Calculated properties

Calculations on Cd₄Zn₂Se₅Te [#156] (under 1 GPa pressure) with r²SCAN+SOC (remark: doubtful: the gap is so narrow that the bands may be crossed or inverted) yield a calculated lowest direct band-gap energy E_dir of 0.093 eV.